Calculated properties

PBEsol gives Cd8MgSnS2Te4Se4 (P2/m) (remark: doubtful: the cell and its end members may not have kept one structure) a ΔH_mix relative to Cd4SnSTe2Se2 (C2/m) and Cd4MgSTe2Se2 (C2/m) of -3.484 meV/atom.